Simulation summary

1. AuSb2 in Pa-3: Eliashberg theory (on r2SCAN's linear response, with PBEsol's spin-orbit correction) Sommerfeld coefficient γ in r2SCAN, with any correction for spin-orbit coupling 3.86 mJ/(mol K²), superconducting temperature by anisotropic Eliashberg theory in r2SCAN, with any correction for spin-orbit coupling 0.2 K, electron-phonon coupling λ in r2SCAN, with any correction for spin-orbit coupling 0.40, superconducting temperature by isotropic Eliashberg theory in r2SCAN, with any correction for spin-orbit coupling 0.2 K, London penetration depth without defects in r2SCAN, with any correction for spin-orbit coupling 50 nm, coherence length without defects in r2SCAN, with any correction for spin-orbit coupling 4287 nm
2. tetragonal HfTi4N4 in I4/m: Eliashberg theory (on r2SCAN's linear response, with PBEsol's spin-orbit correction) Sommerfeld coefficient γ in r2SCAN, with any correction for spin-orbit coupling 15.84 mJ/(mol K²), superconducting temperature by anisotropic Eliashberg theory in r2SCAN, with any correction for spin-orbit coupling 8.2 K, electron-phonon coupling λ 0.66, superconducting temperature by isotropic Eliashberg theory in r2SCAN, with any correction for spin-orbit coupling 7.4 K, spread of the superconducting gap over the Fermi surface in r2SCAN, with any correction for spin-orbit coupling 60 %, London penetration depth without defects in r2SCAN, with any correction for spin-orbit coupling 62 nm
3. orthorhombic LaRhGa4 in Cmcm: r2SCAN with the coupling to phonons Sommerfeld coefficient γ in r2SCAN, with any correction for spin-orbit coupling 6.04 mJ/(mol K²)
4. Li5CuAl2 in R3m, spin-orbit: if heavy: r2SCAN with the coupling to phonons Sommerfeld coefficient γ in r2SCAN, with any correction for spin-orbit coupling 10.28 mJ/(mol K²)